First-principles data

Compound	Space group	Case	Functional	Remark	Result
alpha-quartz silicon dioxide	-	aluminum–magnesium complex (AlSi–MgSi), charge -1, C1 symmetry, local vibrational mode: the only one, an asymmetric O-O-Si stretch, in a phonon gap	PBEsol at r²SCAN's lattice	its lab check passed, but had no case like this; may lie within the host's longitudinal optical band	harmonic wavenumber ν̃ 896 cm^-1
otherwise H-passivated Si(001)-(2×1) surface	-	band of the antisymmetric As-H stretch of AsH2 bonded to Ge (one mode per cell) at the reacting site after the step AsH3(g) → AsH2* + H* (at the two atoms of one dimer (bare Ge and bare Ge)), 2.4 nm² cell	rev-vdW-DF2	the product may have lower forms	band position (harmonic approximation) 2081 cm^-1
4H-SiC	P63mc	vacancy of Si next to interstitial H, 4H polytype, charge -1, C3v symmetry, local vibrational mode: the highest of 3, mainly a stretch of C-H	HSE06 at r²SCAN's lattice	the ground state's spin is unsure	harmonic wavenumber ν̃ 3033 cm^-1
β-phase Si₃N₄ (0001) surface with areal densities of 6.0 NH₂/nm² and 6.0 NH/nm²	-	band of the scissor of NH2 bonded to two Si (one mode per cell) at the reacting site before the step N-MoF5* + NH3 → N-MoF4(NH2)* + HF (earlier: MoF6 binds at N-H and loses F as HF; one surface proton had also moved), 1.5 nm² cell	r²SCAN+rVV10	such values missed their lab check in r2SCAN+rVV10	band position (harmonic approximation) 1585 cm^-1; harmonic frequency of the deuterated isotopologue (D replacing H) 1152 cm^-1
hydroxylated α-Al₂O₃(0001) (15.3 bridging OH/nm²)	-	band of the rock of CH3 bonded to Si (mixed with the bend of OH bonded to two Al; the highest in wavenumber of 3 such; 4 modes per cell) at the reacting site after the step O-H* + SiMe3(NMe2) → O-SiMe3* + HNMe2, 1.4 nm² cell	rev-vdW-DF2	such values missed their lab check in r2SCAN+rVV10; the product may have lower forms	intensity-weighted band centre (harmonic) 822 cm^-1
monoclinic hafnium dioxide	-	magnesium–hydrogen complex (Mg_Hf–Hᵢ), charge -1, C1 symmetry, local vibrational mode: the highest of 3, mainly a stretch of O-H	RPBE at r²SCAN's lattice	rough, as the stretch pulls hard on its neighbours	harmonic wavenumber ν̃ 2937 cm^-1
gaseous HCO⁺	-	singlet, cation of: formyl radical	ωB97X-D3(BJ)	-	harmonic frequency 1 of 4 (lowest to highest) 880 cm^-1; harmonic frequency 2 of 4 (lowest to highest) 880 cm^-1; harmonic frequency 3 of 4 (lowest to highest) 2294 cm^-1; harmonic frequency 4 of 4 (lowest to highest) 3230 cm^-1